[r²SCAN] Σ25 (534)[11-2] symmetric tilt grain boundary in fcc Al (remark: this method missed its lab check): grain boundary energy = 0.608 J/m², excess volume per area = 0.40 Å
[r²SCAN] (332)[11̄0] symmetric tilt grain boundary in C11b MoSi₂ (remark: not checked against measurements): grain boundary energy = 1.842 J/m², excess volume per area = 0.21 Å
[GGA-PBEsol] Σ13 (001) twist grain boundary in fcc Rh (remark: the same calculation in r2SCAN missed its lab check): grain boundary energy = 1.332 J/m²
[GGA-PBEsol] Σ53 (950)[001] symmetric tilt grain boundary in bcc W (remark: the same calculation in r2SCAN missed its lab check): grain boundary energy = 2.772 J/m²
[r²SCAN] Σ9 (7 7 10)/(-1 -1 14)[1-10] asymmetric tilt grain boundary in bcc Mo (remark: this method missed its lab check): grain boundary energy = 2.264 J/m², excess volume per area = 0.29 Å